{"compound": "orthorhombic LaTiO₂N (lanthanum titanium oxynitride)", "space_group": "Ima2, No. 46", "method": "HSE", "volume per atom [A^3/atom]": 12.2}
{"compound": "monoclinic C₃O₃N₃Cl₃ (TCCA)", "space_group": "C2/c, No. 15", "method": "r2SCAN+D4", "crystal lattice energy [kJ/mol]": 108.5, "lattice energy without the van der Waals correction [kJ/mol]": 64.3}
{"compound": "tetragonal Ag₂AsKO₄", "space_group": "I4̄2m, No. 121", "method": "GGA-PBE", "E_form [eV per atom]": -0.99}
{"compound": "tetragonal Al₂CdZr", "space_group": "P4/mmm, No. 123", "method": "r²SCAN", "E_form [eV per atom]": -0.39}
{"compound": "WBI2Cl4", "space_group": "Pmm2", "method": "r2SCAN+D4", "E_form [eV per atom]": -0.76}
{"compound": "monoclinic Ba₂CoMnO₆", "space_group": "C2/m, No. 12", "method": "r2SCAN+U", "μ0M [T]": 0.36, "magnitude of the spin polarisation of the Fermi-level density of states [%]": 100}
{"compound": "trigonal Ti₂O (dititanium oxide)", "space_group": "P321, No. 150", "method": "r²SCAN", "volume per atom [A^3/atom]": 12.1}
{"compound": "orthorhombic F₈Fe₂Mn₃O₂", "space_group": "Pbcn, No. 60", "method": "r2SCAN+U", "E_form [eV per atom]": -2.63}